Computed values

ordered Ta$_{0.5}$Nb$_{0.5}$P (space group Imm2) | DFT-r2SCAN | average energy of the filled Ta d states: -3.10 eV
TaMoB$_{2}$ (space group Amm2) | DFT-r2SCAN | average energy of the filled Ta d states: -3.90 eV